Crystal, Symmetry, Method, Calculated E_gap [eV], experiment
S₄N₂F₄, No. 12, r2SCAN+D4, 1.96, -
BiLi₃O₃, No. 148, HSEsol, 3.75, -
CoMg₂H₅, No. 107, r2SCAN+rVV10, 0.17, "CoMg2H5 (P4/nmm): band gap 2.0 eV (empty Mg p-states to valence band edge, X-ray absorption and emission)"
Heusler Pd2HfAl, Fm-3m, DFT-r2SCAN, 0.00, "band gap 0 eV (L2_1, a metal, no gap)"